GeS$_{2}$ (No. 205) was studied in LDA (remark: doubtful: it includes the strain energy of another functional's geometry), where its relative energy vs. the I$\bar{4}$2d polymorph equals 201.6 meV atom⁻¹.
Within WC, AgAlS$_{2}$ (No. 166) is found to have a relative energy vs. the I$\bar{4}$2d polymorph of 17.68 meV atom⁻¹.
CuInS$_{2}$ (No. 156) was studied in WC, where its relative energy vs. the I$\bar{4}$2d polymorph equals 80.57 meV atom⁻¹.
CdI2-type SiS2 (P-3m1) was studied in LDA, where its relative energy vs. the I$\bar{4}$2d polymorph equals 1.68 meV atom⁻¹.
AlCuSe$_{2}$ (No. 84) was studied in PET-OMat-S+D3(BJ) (machine-learned potential), where its relative energy vs. the I$\bar{4}$2d polymorph equals 133.4 meV atom⁻¹.
AgGaSe$_{2}$ (No. 31) was studied in LAK (remark: doubtful: it includes the strain energy of another functional's geometry), where its relative energy vs. the I$\bar{4}$2d polymorph equals 95.31 meV atom⁻¹.
Within HSE06, AgInTe$_{2}$ (No. 115) (remark: doubtful: it includes the strain energy of another functional's geometry) is found to have a relative energy vs. the I$\bar{4}$2d polymorph of 10.49 meV atom⁻¹.
Within r²SCAN, CuAu-ordered CuInTe2 (P-4m2) is found to have a relative energy vs. the I$\bar{4}$2d polymorph of 3.66 meV atom⁻¹.